Simulation summary

Calculations on the zinc beryllium telluride Zn$_{3}$BeTe$_{4}$ (I$\bar{4}$2m, no. 121) with HSE06 yield a calculated band gap of 2.8 eV.